{"compound": "Mg₄N₈Ta₃Ti", "space_group": "R3̄m", "method": "r2SCAN meta-GGA", "principal EFG component V_zz at the Ti site [×10²¹ V/m²]": -1.42, "asymmetry parameter η of the Ti EFG tensor": 0.00, "Ti NQCC (absolute value) [MHz]": 8.50, "Ti NQR frequency ν_NQR (highest line) [MHz]": 1.82, "principal EFG component V_zz at the Ta site [×10²¹ V/m²]": -5.51, "asymmetry parameter η of the Ta EFG tensor": 0.70}
{"compound": "C₈H₁₈N₂O₉", "space_group": "P2/c", "method": "r2SCAN+rVV10", "E_above_hull [meV/atom]": 99, "cohesive energy E_c [eV per atom]": 4.46, "D_calc [g/cm³]": 1.59}
{"compound": "As₂La", "space_group": "P2₁/c", "method": "r2SCAN+rVV10 shifted to the HSE06 gap", "long-wavelength limit of the optical refractive index n_∞": 3.91, "electronic dielectric constant": 15.3, "index of refraction n for 589 nm light": 4.42, "Δn (long-wavelength limit)": 0.305, "refractive-index anisotropy at 589 nm": 0.589, "optical absorption edge at 1 μm⁻¹ (direct transitions only) [eV]": 1.24}
{"compound": "RbLiTl2Cl8", "space_group": "R32", "method": "r2SCAN+rVV10", "ΔE(VB1–VB2) [eV]": 0.00}
{"compound": "Ag5F6", "space_group": "C2/m", "method": "r2SCAN meta-GGA", "average Bader volume per Ag atom [Å^3]": 17.3, "average Bader volume per F atom [Å^3]": 13.0}
{"compound": "AsClF₆Hg", "space_group": "C2", "method": "r2SCAN meta-GGA", "average Bader volume per Hg atom [Å^3]": 21.7, "average Bader volume per As atom [Å^3]": 5.0, "average Bader volume per Cl atom [Å^3]": 27.4, "average Bader volume per F atom [Å^3]": 14.9}
{"compound": "C₁₀H₁₂F₆FeN₄O₆S₂", "space_group": "P1̄", "method": "r2SCAN+rVV10", "C24 [GPa]": -3.9, "C25 [GPa]": -2.0, "C26 [GPa]": 3.1, "C34 [GPa]": -3.4, "C35 [GPa]": 2.4, "C36 [GPa]": -0.2}
{"compound": "Au₄Mg₂Sn", "space_group": "C2/m", "method": "r2SCAN meta-GGA", "mean Bader charge on magnesium atoms [e]": 1.64, "mean Bader charge on gold atoms [e]": -0.94, "mean Bader charge on tin atoms [e]": 0.48}
{"compound": "Cs₃La₂NpTe₆", "space_group": "C2/m", "method": "r2SCAN+rVV10", "principal EFG component V_zz at the La site [×10²¹ V/m²]": 2.23, "asymmetry parameter η of the La EFG tensor": 0.13, "La NQCC (absolute value) [MHz]": 11.1, "La NQR frequency ν_NQR (highest line) [MHz]": 2.38}
{"compound": "Ge₄Ir₃La₂Sc", "space_group": "P4̄m2", "method": "r2SCAN meta-GGA", "La 5d PDOS at E_F (states/eV/La atom)": 0.51, "La 4f PDOS at E_F (states/eV/La atom)": 0.12, "Sc 3d PDOS at E_F (states/eV/Sc atom)": 0.61, "Ir 5d PDOS at E_F (states/eV/Ir atom)": 0.59, "Ge 4s PDOS at E_F (states/eV/Ge atom)": 0.043, "Ge 4p PDOS at E_F (states/eV/Ge atom)": 0.38}
{"compound": "As₄HfNiPd₃Ti₂", "space_group": "Pm", "method": "r2SCAN meta-GGA", "calculated band gap with SOC [eV]": 0.00}
{"compound": "IrRuSi₂Y", "space_group": "I4̄m2", "method": "r2SCAN meta-GGA", "ω_p [eV]": 4.99, "√⟨v_F²⟩ [×10⁵ m/s]": 7.21, "resistivity–mean free path product (ρλ) [×10⁻¹⁶ Ω m²]": 14.4, "plasma frequency along the direction where it is lowest [eV]": 4.29, "max. plasma freq. [eV]": 6.16, "best-axis ρλ [×10⁻¹⁶ Ω m²]": 9.58}
{"compound": "ScHfZr6", "space_group": "Amm2", "method": "r2SCAN meta-GGA", "C44 [GPa]": 53.1, "C55 [GPa]": 40.9, "C66 [GPa]": 41.6}
{"compound": "CeI₆Li₂Rb", "space_group": "R3", "method": "r2SCAN+U", "modulus of the Ce atomic spin moment with SO coupling [Bohr magnetons]": 1.02, "total spin magnetic moment with spin-orbit coupling [μB per formula unit]": 0.99}
{"compound": "Al₂CoMn", "space_group": "P4/mmm", "method": "r2SCAN meta-GGA", "interband part of Im ε(ω) at a photon energy of 3 eV": 13, "interband part of Im ε(ω) at a photon energy of 5 eV": 8.5}
{"compound": "AsBiCu₂O₆", "space_group": "Pnma", "method": "r2SCAN meta-GGA", "pressure coefficient of the band gap dE_g/dP [meV/GPa]": 9.1, "calculated slope of E_g versus the natural logarithm of volume [eV]": -0.66, "calculated direct-gap volume deformation potential a_V [eV]": -0.64, "log-log slope of magnetic moment versus volume": -0.04, "bulk modulus [GPa]": 72.8}
{"compound": "CrNaSe₄V", "space_group": "Pm", "method": "HSE06 hybrid DFT", "calculated smallest valence-to-conduction band separation at the same k-point [eV]": 0.95}
{"compound": "TiTa2O6", "space_group": "C2/m", "method": "r2SCAN+U", "mean Bader charge on titanium atoms [e]": 1.93, "mean Bader charge on tantalum atoms [e]": 2.93, "mean Bader charge on oxygen atoms [e]": -1.30}
{"compound": "Cs₃F₉Hg₂Li", "space_group": "P3̄m1", "method": "r2SCAN meta-GGA", "atomic volume [Å^3/atom]": 17.3}
{"compound": "CaIO₂Pu", "space_group": "P2₁/m", "method": "r2SCAN+U", "average Bader volume per Ca atom [Å^3]": 13.5, "average Bader volume per Pu atom [Å^3]": 21.3, "average Bader volume per O atom [Å^3]": 15.9, "average Bader volume per I atom [Å^3]": 49.8}
{"compound": "Br₆CaLiU", "space_group": "P3̄1c", "method": "HSE06 hybrid DFT", "largest absolute integrated magnetization in any U atomic sphere [Bohr magnetons]": 2.79}
{"compound": "Fr3MnH6", "space_group": "Fm-3m", "method": "r2SCAN meta-GGA", "calculated band gap E_g [eV]": 0.00}
{"compound": "MgPo₂Zn", "space_group": "I4̄2d", "method": "r2SCAN+rVV10", "ΔE(VB1–VB2) [eV]": 0.00}
{"compound": "TlAsBr3", "space_group": "C2/m", "method": "r2SCAN+rVV10", "electron DOS mass m_de [m_e]": 1.5, "effective conduction band density of states (300 K) [per cm³]": 4.8e+19, "energy separation between the two lowest conduction bands [eV]": 0.09, "hole effective mass [m_e]": 1.2, "m_h* (DOS) [m_e]": 2.0, "300 K effective density of valence-band states N_V [per cm³]": 7.1e+19}